DFT results

PBEsol run on intermetallic MnGa2 [P4/mmm] finished: mass density = 7.45 g/cm^3, formation energy with respect to competing phases = 33 meV atom⁻¹, density of states at the Fermi level = 0.40 per eV per atom
r2SCAN run on strontium zinc germanide (SrZn4Ge3) [P4/mmm] finished: bulk elastic modulus = 67 GPa
r2SCANh run on CuAlSeS [I212121] finished: theoretical bandgap energy = 2.57 eV
HSE06+D3 run on (SF6)(SeF6)7 [R-3] finished: mass density = 3.05 g/cm^3, formation energy with respect to competing phases = 0 meV atom⁻¹
r2SCAN run on manganese ruthenium arsenide (MnRuAs) [P-62m], neutral V(Mn) finished: total magnetic moment change ΔM upon vacancy formation = -4.14 μ_B
r2SCAN run on intermetallic AuTl2Sn3 [Cm] finished: elongation of the equilibrium morphology = 1.01, flatness of the equilibrium crystal habit = 1.289, largest {hkl} Wulff area fraction = 18 %, average surface energy of the equilibrium crystal shape = 0.35 J/m2, energy of formation of a 5 nm nanocrystal = 0.075 eV atom⁻¹, Wulff shape sphericity Ψ = 0.94
r2SCAN run on scandium hafnium nitride (Sc2HfN3) [Immm], (010) surface finished: surface energy = 1.53 J/m2
derived from r2SCAN+rVV10, and from the RPA on the lowest face (on RPBE's orbitals, with r2SCAN+rVV10's relaxation) run on barium thallium antimonide (BaTl2Sb) [P4mm] finished: product of shear modulus and interatomic spacing divided by the surface energy in the random phase approximation = 12.4
QSGW run on magnesium aluminum selenide (Mg2Al2Se5) [P-3m1] finished: minimum direct band gap (QSGW) = 3.20 eV
r2SCAN run on intermetallic Y3Mg2Pd3 [P63/mcm] finished: bulk elastic modulus = 65 GPa
r2SCAN run on ScMgIr2 [P4/mmm] finished: net magnetization = 0.00 μ_B/atom
r2SCAN+D4 run on bismuth selenide (Bi8Se9) [R-3m], (01-15) surface (remark: perhaps lowered by a distortion) finished: surface energy = 0.44 J/m2
r2SCAN run on (001) Ag2Ga2Se3S surface [C2] finished: surface energy = 0.39 J/m2
r2SCAN0 run on yttrium nickel aluminum oxide (Y8NiAl7O24) [P-1] finished: mass density = 5.54 g/cm^3, formation energy with respect to competing phases = 16 meV atom⁻¹
r2SCAN run on calcium samarium aluminum oxide (CaSmAlO4) [I4mm], (110) surface (remark: 4f levels left out) finished: ionization energy = 6.19 eV
r2SCAN run on Ta2Nb6W [I4/mmm] finished: mass density = 11.48 g/cm^3, formation energy with respect to competing phases = 6 meV atom⁻¹, E_coh = 6.96 eV atom⁻¹, density of states at the Fermi level = 1.24 per eV per atom